Simulation summary

Compound, Space group, Case, Method, Remark, Result, expt.
RbKH2In2B2P4O18, P1, -, PBEsol+D3(BJ), doubtful, reciprocal of the direction-averaged inverse hole effective mass 3.572 m₀, -
Au3In, I4/mmm, "(100) surface, 8.3 Å film", PBE+D3(BJ), doubtful, DOS within ~0.2 eV of E_F 0.329 states/eV per atom, -
HfSnSe2S2, -, free-standing 2D crystal, DFT (PBE), -, enthalpy of mixing from the two-dimensional end members HfSnS4 and HfSnSe4 of the same structure type 3.685 meV per atom, -
pyrite-type ZnSe2, Pa-3, "neutral Se-on-Zn antisite, 24-atom cell", DFT (PBEsol), -, calculated HOMO-LUMO gap 0.000 eV, -
Mn3ZnN, Pm-3m, -, DFT-LDA, -, DOS within ~0.4 eV of E_F 0.977 states/eV per atom; near-E_F spin polarization -2.45 %; maximum spin magnetic moment on a single atom 0.995 μ_B, "Mn3ZnN (phase not stated): ordered moment = 0.61 μB (for Mn, Mn(1,2) sites, noncollinear phase below 140 K)"
TNSe (Ta2NiSe5), -, free-standing 2D crystal, DFT (PBEsol), -, DOS within ~0.4 eV of E_F 0.263 states/eV per atom, -
Sr2MgB2O6, C2/m, "(100)-oriented surface, film 4.0 angstroms in thickness", DFT (PBE), -, EA 1.5 eV, -
Ge4SSe2Te, Pm, "neutral Te-on-Se antisite (Te_Se) (site 2 of 2), simulation box of 32 atoms", optB88-vdW, -, calculated widest DOS gap near the Fermi level E_F 0.642 eV; calculated HOMO-LUMO gap 0.642 eV, -
Sc3Al2N5, C2/m, -, vdW-DF-C09, doubtful: it includes the strain energy of another functional's geometry, formation energy per atom -2.0 eV atom⁻¹, -
Ca3SnSe4, Pmmm, "neutral F interstitial (F_i), 32-atom cell, chemical potentials of the pure elements", SevenNet-0+D3(BJ) (machine-learned potential), -, E_f -3.2 eV, -
YGa2AlN4, P2/m, -, DFT (PBE), doubtful, reciprocal of the direction-averaged inverse hole effective mass 0.485 m₀, -
In2Ga3AlN6, P1, "Cd substituting for In (site 1 of 2), 1 in 4", DFT (PBEsol), -, unit-cell edge length a 3.241 Å; b 5.283 Å; unit-cell edge length c 8.874 Å; average nearest-neighbor distance at the 4-coordinate dopant site 2.194 Å; change in average atomic volume 0.088 %, -
Cs2MoTlF6, Fm-3m, -, DFT (r2SCAN), -, maximum spin magnetic moment on a single atom 1.706 μ_B, -
cubic perovskite barium metatitanate, -, -, hybrid DFT (HSE06), -, calculated band-gap energy 3.2 eV, "band gap = 3.41 eV (thermal gap from high-temperature equilibrium conductivity (above 600 C), conductivity minimum vs PO2)"
GeSi5C5Sn, P3m1, "Ga incorporated on the Si sublattice (Ga_Si) (site 1 of 5), 1 out of 20", SevenNet-l3i5 (machine-learned potential), -, energy of substitution 1.2 eV, -
MnS2, Pa-3, "(001) surface, 10.9 Å film", WC, doubtful: it includes the strain energy of another functional's geometry, surface energy γ 1.2 J m-2, -